First-principles data

With r2SCAN, we obtain for an O atom (of a hydroxyl; neighbours Ga at 1.85 Å (which has 4 O), In at 2.18 Å (5 O); H at 0.992 Å; 0.99 Å from the defect) at interstitial H (charge -1; as a hydroxyl; nearest metals Ga at 2.5 Å, In at 2.6 Å, Zn at 2.8 Å, In at 3.0 Å and In at 3.1 Å) in low-density non-crystalline InGaZnO4 (mass density 5.24 g/cm³) (remark: not checked against measurements; a learned potential made the glass; metals trap two of the electrons, and in HSE06 such forms are almost never as stable as charge +1; without the cell's charged background, about 0.2 eV higher per unit of positive charge; with the core hole its sign may differ) a ΔEB(O 1s, initial state) with respect to the pristine-film O average of 0.06 eV and an O 1s binding energy shift in the initial-state approximation, relative to the same atom without the defect of 0.50 eV.